Compound	System	Functional	Remark	ΔE for detaching one adatom to infinite separation on the surface [eV]
5-atom Re cluster on bare β-Si3N4(0001)	most stable configuration found, no reaction with the surface	GGA-PBEsol	the same calculation in r2SCAN+rVV10 missed its lab check; the program warned about an electronic state; the surface is metastable, as it has a lower form; the flat form isn't level	-0.21
a 3-atom Ni cluster on θ-TaN(0001), with a full layer of NH in the places of the next N	lowest form found, unreacted with the surface	GGA-PBEsol	the same calculation in r2SCAN+rVV10 missed its lab check; a much lower form counts as reacted only by a slightly stretched bond; rests on an intact structure that is metastable against reacting with the surface; an idealized termination	2.67
Nb cluster of 5 atoms on the hydroxylated α-Al2O3(0001) surface, with 15.3 bridging OH per nm²	most stable configuration found, no reaction with the surface	r²SCAN+rVV10	this method missed its lab check; may include a change of the surface itself; rests on an intact structure that is metastable against reacting with the surface	3.98